DFT results

1. monoclinic HfO2, Tc on the Hf site, charge +1, spin 1, about C1 symmetry, nucleus: O with 1 Tc at 1.93 Å and 2 Hf at 2.14 to 2.20 Å, 1.93 Å from the atom with the most spin: HSE06 principal component of A(¹⁷O) with the smallest absolute value -2.21 MHz, ¹⁷O A-tensor eigenvalue of intermediate magnitude 3.40 MHz, oxygen-17 hyperfine interaction tensor eigenvalue farthest from zero -15.5 MHz, core-polarization contribution to the ¹⁷O isotropic hyperfine coupling constant 4.54 MHz
2. α-Al2O3, vacancy–C complex (V_Al–C_Al), charge +1, spin 3/2, about C1 symmetry, nucleus: O with 4 Al at 1.86 to 2.04 Å, 9.98 Å from the atom with the most spin: HSE06 (remark: a state with opposed spins is lower; the ground state is unsure) principal component of A(¹⁷O) with the smallest absolute value -1.46 MHz, ¹⁷O A-tensor eigenvalue of intermediate magnitude -1.48 MHz, oxygen-17 hyperfine interaction tensor eigenvalue farthest from zero -25.4 MHz, core-polarization contribution to the ¹⁷O isotropic hyperfine coupling constant 6.52 MHz